Compound, Space group, Case, Functional, Remark, Result, measured
Bi2Te2S, R3m, "sheet, 2 layers", PBE+D3(BJ), doubtful, valence band maximum below the vacuum level 4.65 eV, -
MgCd3Zn2S6, P3m1, "Al(Zn) (site 2 of 2), substituted fraction x = 1/6", GGA-PBE, "doubtful: the moment doesn't fit the electron count, so bands are partly filled on this k-mesh", M_tot per cell 0.551 Bohr magnetons; maximum local spin moment 0.032 Bohr magnetons, -
ellisite (Tl3AsS3), R3m, -, GGA-PBEsol, doubtful, ⟨ε∞⟩ 11.35; direction-averaged n(0) 3.370, -
GaAlP2(100) surface, P-4m2, film thickness 9.7 Å, HSE06@PBE, -, valence band maximum below the vacuum level 5.99 eV, -
SnGe(110) surface, F-43m, H-capped slab of thickness 10.8 Å, LDA+SOC, -, theoretical band gap Eg 0.39 eV, -
Ga2CO, R3m, "F(O), substituted fraction x = 1/7", GGA-PBE, doubtful: it includes the strain energy of another functional's geometry, substitution energy E_sub 0.42 eV, -
ZrSnSi2O8, Immm, -, rigid-ion Morse (force field), -, highest Γ-point phonon frequency of the simulation cell 1010 cm⁻¹; SnSiO4–ZrSiO4 mixing energy (Cmmm endmembers as reference) 2.254 meV per atom, -
2H-AlN(11-20) surface, -, film thickness 9.3 Å, HSE, -, valence band maximum below the vacuum level 6.69 eV, "AlN (P63mc): ionisation energy 9.5 eV (air-exposed epitaxial film, unchanged after sputter and anneal, synchrotron ARUPS)"